Within r²SCAN, Hf2Pt2SnGe [Pm] is found to have a hole eff. mass (b direction) of 0.56 m₀, a hole effective mass at 13° from the normal to the bc plane of 0.63 m₀ and a hole mass 13° off the c-axis of 0.70 m₀.